Computed values

HSE06 on r2SCAN geometries predicts that an O atom (neighbours Ga at 1.81 Å (which has 4 O), Zn at 1.96 Å (4 O), In at 2.00 Å (4 O); 2.56 Å from the defect) at an O vacancy (charge +2; the missing O was bonded to 2 In and 1 Zn; nearest metals In at 2.0 Å, In at 2.1 Å, Zn at 2.8 Å, Zn at 3.5 Å and Ga at 3.6 Å) in InGaZnO₄ in the amorphous state (remark: such values missed their lab check; a learned potential made the glass; includes a lasting rearrangement of the glass; the sign means little, as η is near 1) has a ¹⁷O quadrupolar coupling constant C_Q of -5.69 MHz and an EFG asymmetry parameter η of 1.